{"compound": "Sr3AlN3", "space_group": "No. 12", "method": "r²SCAN+rVV10", "formation energy from the elements [eV atom⁻¹]": -1.05}
{"compound": "AgBe2AlO4", "space_group": "No. 164", "method": "r²SCAN+rVV10", "formation energy from the elements [eV atom⁻¹]": -2.61}
{"compound": "BiNb3O10", "space_group": "P-1", "method": "r2SCAN", "formation energy from the elements [eV atom⁻¹]": -2.35}
{"compound": "Hf5Te2", "space_group": "No. 139", "method": "r²SCAN+rVV10", "formation energy from the elements [eV atom⁻¹]": -0.48}
{"compound": "YScSeS2", "space_group": "No. 62", "method": "r2SCAN", "formation energy from the elements [eV atom⁻¹]": -2.21}
{"compound": "LaCo9Ge4", "space_group": "I4/mcm", "method": "r2SCAN", "formation energy from the elements [eV atom⁻¹]": -0.20}
{"compound": "CdSc4Hf(AsO4)6", "space_group": "No. 44", "method": "r2SCAN", "formation energy from the elements [eV atom⁻¹]": -2.30}
{"compound": "La7Ti8Sb8AsO48", "space_group": "P1", "method": "HSE06", "formation energy from the elements [eV atom⁻¹]": -2.58}
{"compound": "HfSe2I2", "space_group": "No. 12", "method": "r²SCAN+rVV10", "formation energy from the elements [eV atom⁻¹]": -0.96}
{"compound": "RbY2ThO2N2", "space_group": "No. 166", "method": "r²SCAN+rVV10", "formation energy from the elements [eV atom⁻¹]": -2.43}
{"compound": "Mn3Fe2GaGe2", "space_group": "Cmcm", "method": "r2SCAN", "formation energy from the elements [eV atom⁻¹]": -0.17}
{"compound": "K2MnAlO4", "space_group": "I-4", "method": "r²SCAN+U", "formation energy from the elements [eV atom⁻¹]": -2.34}
{"compound": "Ti2WO7", "space_group": "No. 11", "method": "r²SCAN+rVV10", "formation energy from the elements [eV atom⁻¹]": -2.91}
{"compound": "Ca2MgWO6", "space_group": "No. 146", "method": "HSE06", "formation energy from the elements [eV atom⁻¹]": -2.78}
{"compound": "BaCoO2", "space_group": "P3121", "method": "r²SCAN+U", "formation energy from the elements [eV atom⁻¹]": -2.09}
{"compound": "Pd2Cu10AuZn3Sb2", "space_group": "I4/mmm", "method": "r2SCAN", "formation energy from the elements [eV atom⁻¹]": -0.11}
{"compound": "Sc2Fe", "space_group": "P-1", "method": "r2SCAN", "formation energy from the elements [eV atom⁻¹]": 0.03}
{"compound": "In2Ga3AlAs6", "space_group": "P1", "method": "r²SCAN+rVV10", "formation energy from the elements [eV atom⁻¹]": -0.43}
{"compound": "CuScW2O8", "space_group": "C2/c", "method": "r2SCAN", "formation energy from the elements [eV atom⁻¹]": -2.43}
{"compound": "YNb3O6", "space_group": "No. 148", "method": "r2SCAN", "formation energy from the elements [eV atom⁻¹]": -2.86}
{"compound": "MnTiO4", "space_group": "No. 14", "method": "HSE06", "formation energy from the elements [eV atom⁻¹]": -2.39}
{"compound": "Co3Sn6RuTe6", "space_group": "R-3", "method": "r2SCAN", "formation energy from the elements [eV atom⁻¹]": -0.20}
{"compound": "Hf3Zr7TlC9Sb", "space_group": "No. 187", "method": "r2SCAN", "formation energy from the elements [eV atom⁻¹]": -0.94}
{"compound": "KBiWMoO8", "space_group": "No. 82", "method": "r²SCAN+rVV10", "formation energy from the elements [eV atom⁻¹]": -2.13}
{"compound": "AgPb2Nb3O10", "space_group": "P3m1", "method": "r2SCAN", "formation energy from the elements [eV atom⁻¹]": -2.29}
{"compound": "EuGe15SiTe31", "space_group": "No. 1", "method": "r²SCAN+rVV10", "formation energy from the elements [eV atom⁻¹]": -0.08}
{"compound": "Y5ON4", "space_group": "No. 87", "method": "r2SCAN", "formation energy from the elements [eV atom⁻¹]": -2.25}
{"compound": "MnPdHg", "space_group": "No. 107", "method": "r2SCAN", "formation energy from the elements [eV atom⁻¹]": -0.27}
{"compound": "InGaO3", "space_group": "No. 33", "method": "HSE06", "formation energy from the elements [eV atom⁻¹]": -1.76}
{"compound": "Sn4SF6", "space_group": "R3", "method": "r²SCAN+rVV10", "formation energy from the elements [eV atom⁻¹]": -2.05}
{"compound": "Be3Ge2SiAs6", "space_group": "Fdd2", "method": "r2SCAN", "formation energy from the elements [eV atom⁻¹]": -0.26}
{"compound": "PbMgIn4Te4I4", "space_group": "No. 156", "method": "r²SCAN+rVV10", "formation energy from the elements [eV atom⁻¹]": -0.66}